Computed values

r2SCAN meta-GGA run on RhRuSrP2 (I-4m2), zirconium atom occupying a strontium lattice site, on 1 of 5 sublattice sites finished: D(E) averaged from about 0.4 eV below to about 0.4 eV above E_F = 0.397 states/eV per atom